Calculations on an O atom (neighbours Ga at 1.89 Å (which has 4 O), Zn at 1.96 Å (5 O), In at 2.14 Å (4 O), Zn at 2.16 Å (5 O); 2.71 Å from the defect) at interstitial H (charge -1; as H on metal; nearest metals Zn at 1.8 Å, In at 2.0 Å, Ga at 2.8 Å, Ga at 3.1 Å and In at 3.2 Å) in InGaZnO<sub>4</sub> with an amorphous structure with HSE06 on r²SCAN geometries (remark: such values missed their lab check; a learned potential made the glass; usually not the lowest form at this charge) yield a ¹⁷O C_Q of -3.98 MHz and an asymmetry parameter η of the electric field gradient tensor of 0.53.